Computed values

1. Hg2SiTe4 [I-42m]: r²SCAN+rVV10 total magnetic moment per atom 0.00 Bohr magnetons per atom
2. CeOF2 [P21/c]: DFT (r2SCAN) modulus of rigidity (G) 44 GPa, Young modulus 119 GPa